Computed values

At the PBE+D3(BJ)+SOC level, GaAl3B2P6 (Cm) (remark: doubtful: it includes the strain energy of another functional's geometry) shows a formation energy of -0.34 eV/atom.
According to PBE, orthorhombic Ni6CuIn3Au2 (Pmm2) (remark: doubtful: it includes the strain energy of another functional's geometry) has a formation energy of 0.04 eV/atom.
According to PET-OMAD-S (machine-learned potential), Li4CuAg3S4 (I-42m) has a formation energy of -0.69 eV/atom.
According to LDA, TiPdSi2 (P21/m) (remark: doubtful: it includes the strain energy of another functional's geometry) has a formation energy of -0.54 eV/atom.